Formula; Case; Functional; Remark; Outward kinetic energy left to the Al once it has escaped (estimated after a recoil of 4.996 eV) [eV]; Outward kinetic energy left to the Al once it has escaped (estimated after a recoil of 5.347 eV) [eV]; Outward kinetic energy left to the Al once it has escaped (estimated after a recoil of 6.576 eV) [eV]
surface obtained by adding 0.8 F atoms per nm² to bare Al(100); recoil ejection of Al from the surface, Al launched straight out along the surface normal, 8×Al-Al + 1×Al-F bonds, 1.16 Å under the highest atom, A = 1.27 nm², T = 0 K; r²SCAN molecular dynamics; not checked against measurements; 0.11; 0.45; 1.60